Simulation summary

At the PET-OMAD-S (machine-learned potential) level, a (001)-oriented orthorhombic ordered Ge0.25Si0.75 surface in Pmmn (H-capped slab of thickness 5.5 Å) (remark: doubtful: the cell's symmetry or starting geometry may have kept it from a lower structure) shows a surface energy referenced to the bulk and molecular H2 of 0.493 J m⁻².

According to PBEsol, a (010)-oriented monoclinic GeSi5 surface in P2_1/m (H-capped slab of thickness 3.9 Å) has a surface energy referenced to the bulk and molecular H2 of 0.187 J m⁻².

At the PET-MAD-S 1.6 (machine-learned potential) level, a (10-11)-oriented lonsdaleite Si surface (H-capped slab of thickness 7.3 Å) shows a surface energy referenced to the bulk and molecular H2 of 0.387 J m⁻².

According to PBEsol, a (001)-oriented monoclinic ordered Sn0.5Ge0.5 surface in P2_1 (H-capped slab of thickness 15.1 Å) has a surface energy referenced to the bulk and molecular H2 of 0.716 J m⁻².

At the LDA level, a (001)-oriented cubic ordered Si0.5Sn0.5 surface in I2_13 (H-capped slab of thickness 14.3 Å) (remark: doubtful: it includes the strain energy of another functional's geometry) shows a surface energy referenced to the bulk and molecular H2 of -0.035 J m⁻².

According to HSE06, a (100)-oriented monoclinic Sn3Ge4 surface in C2/m (H-capped slab of thickness 14.1 Å) (remark: doubtful: it includes the strain energy of another functional's geometry) has a surface energy referenced to the bulk and molecular H2 of 0.371 J m⁻².

At the vdW-DF3-opt1 level, a (001)-oriented orthorhombic ordered Sn0.25Ge0.75 surface in Cmcm (H-capped slab of thickness 8.3 Å) (remark: doubtful: it includes the strain energy of another functional's geometry) shows a surface energy referenced to the bulk and molecular H2 of 0.440 J m⁻².

According to PET-OMat-S (machine-learned potential), a (100)-oriented tetragonal SnGe4Si surface in I-4m2 (H-capped slab of thickness 6.1 Å) has a surface energy referenced to the bulk and molecular H2 of 0.222 J m⁻².